DFT results

HfO2 in Pca2_1, #29, Zr_Hf–O_i, charge -1, spin 1/2, about C1 symmetry, nucleus: Hf with 8 O at 2.06 to 2.48 Å, 2.1 Å from the atom with the most spin; HSE06 hybrid DFT (remark: this charge is never the stable one; the electron may be partly the host's own); site spin magnetisation (Voronoi-cell integration) -0.013 electrons; site-projected net spin of s character (PAW sphere) -0.001 electrons; atomic p spin population ρ_p (PAW sphere) -0.001 electrons; N_d↑ − N_d↓ in the atom's PAW sphere -0.012 electrons
4H-SiC, Nb_Si defect, 4H polytype, charge 0, spin 1/2, on the quasi-cubic site of Si, about C1 symmetry, nucleus: Nb with 4 C at 2.02 to 2.12 Å, part of the defect and with the most spin; HSE06 hybrid DFT (remark: not fully relaxed); site spin magnetisation (Voronoi-cell integration) 0.697 electrons; site-projected net spin of s character (PAW sphere) 0.007 electrons; atomic p spin population ρ_p (PAW sphere) 0.003 electrons; N_d↑ − N_d↓ in the atom's PAW sphere 0.650 electrons